Computed values

Ti2TaAl3 (space group Cmmm); WC (remark: doubtful: it includes the strain energy of another functional's geometry); formation energy from the elements: -0.36 eV atom⁻¹
In3GaAsBi3 (space group R3m); r²SCAN; atomic volume: 34.3 Å^3/atom
RbLiSeO4 (space group F-43m); HSE; formation energy from the elements: -1.48 eV atom⁻¹
Ti2Mo2Cu (space group I4/mmm); LDA; DOS within ~0.2 eV of E_F: 1.021 states/eV per atom
MgZn3SSe3 (space group Cm); r²SCAN; atomic volume: 22.7 Å^3/atom
CaCo2SiSb (space group I4mm); MACE-MPA-0 (machine-learned potential); atomic volume: 17.0 Å^3/atom
Ta2ZnAl (space group Amm2), +1% biaxial strain parallel to (001); PET-MAD-S 1.6 (machine-learned potential); minimum optical phonon frequency ω_min at the Γ point (imaginary modes negative): 81.81 cm⁻¹
Ga4Al3As3Sb4 (space group R3m); LDA; calculated bandgap: 0.00 eV